DFT results

Ba4RhI2Cl in P2/m by r²SCAN+rVV10 => avg. Im ε_inter for λ from 800 to 2500 nm 3.9
AlRuHf in Cmcm, orthorhombic by DFT-r2SCAN => avg. Im ε_inter for λ from 800 to 2500 nm 25
AlPrBaSe₄ in P2₁/m, monoclinic by r²SCAN+rVV10 shifted to the HSE06 gap => index of refraction at 48° to the a-axis for a wavelength of 589 nm 2.57, refractive index along the b axis at 589 nm 2.57, refractive index at 30° from [001] at a wavelength of 589 nm 2.63
monoclinic perovskite ScBiO₃ by DFT-r2SCAN => principal component of the electric field gradient at the bismuth site -45.5 ×10²¹ V/m², η of the EFG at Bi 0.34, absolute value of the nuclear quadrupole coupling constant of bismuth 464 MHz, highest nuclear quadrupole resonance frequency of bismuth 76.6 MHz
CdTl₃Cs₃Br₈ in R3̄m, rhombohedral by r²SCAN+rVV10 => electron effective mass for density of states calculations 0.79 m_e, conduction-band effective DOS at room temperature 1.7e+19 cm^-3, spacing of the two lowest CBs 0.44 eV, hole mass 1.7 m_e, hole density-of-states effective mass 2.4 m_e, 300 K effective density of valence-band states N_V 9.4e+19 cm^-3
MoVAs₂ in Pmc2₁, orthorhombic by DFT-r2SCAN => product of resistivity and electron mean free path along the least favourable axis 98.3 ×10⁻¹⁶ Ω m²
Ag2S in P4/nmm by DFT-r2SCAN => effective mass of electrons 0.21 m_e [observed: Ag2S (β): electron mass 0.23 m_e]
KRu(PO4)2 in P-1 by DFT-r2SCAN => effective mass of electrons along the crystallographic b axis 1.7 m_e
AlGaZn₄ in F4̄3m, cubic by DFT-r2SCAN => Zn 3d contribution to N(E_F) in states per eV per Zn atom 0.013, Ga 4s contribution to N(E_F) in states per eV per Ga atom 0.13, Ga 4p contribution to N(E_F) in states per eV per Ga atom 0.33, Al 3p contribution to N(E_F) in states per eV per Al atom 0.31
PtCo₂Cs₂Se₄ in Fmmm, orthorhombic by r²SCAN+rVV10 => number of 4p electrons per selenium atom in filled states 4.7, DOS-weighted average of E − E_VBM over occupied Se 4p states -3.56 eV
HfNi₂GeO₆ in R3, rhombohedral by r²SCAN+U => effective mass of electrons in the (001) plane 10 m_e, c-axis electron effective mass 6.9 m_e
Pd₃Zr₅ in Pmmm, orthorhombic by DFT-r2SCAN => distance between the nearest zirconium and palladium atoms 2.81 Å
Li2TlF5 in Cmcm by DFT-r2SCAN => electron effective mass for density of states calculations 0.83 m_e, conduction-band effective DOS at room temperature 1.9e+19 cm^-3, spacing of the two lowest CBs 0.58 eV, hole mass 3.0 m_e, hole density-of-states effective mass 15 m_e, 300 K effective density of valence-band states N_V 1.4e+21 cm^-3
AlBiAsO₆ in P3̄1c, trigonal by DFT-r2SCAN => DOS at the Fermi level (SOC included) 0.22 per eV per atom
Zn₅Cu₄Ru in Pmmm, orthorhombic by DFT-r2SCAN => DOS at the Fermi level 0.24 per eV per atom
IrSr₃O₆ in P2₁/c, monoclinic by DFT-r2SCAN => Pugh ratio (K/G) 2.41, longitudinal acoustic velocity 5.36 km s⁻¹, transverse speed of sound 2.77 km s⁻¹, average sound velocity 3.10 km s⁻¹, characteristic Debye temperature Θ 377 K, κ_ph,min 1.0 W/m·K